First-principles data

PdHg2Rb2Br8 [C2/m]
functional: GGA-PBE
heat of formation: -0.87 eV atom⁻¹

CuTiSbTe2 [P-3m1]
functional: r2SCAN+D4
heat of formation: -0.39 eV atom⁻¹